Ir diffusing interstitially in tetragonal tungsten silicide (WSi2) (I4/mmm) was studied in optB86b-vdW on r2SCAN geometries (remark: not checked against measurements; may not be converged with the cell's size), where its dissolution energy of Ir at the rate-limiting saddle point (reference: bulk iridium) equals 7.57 eV.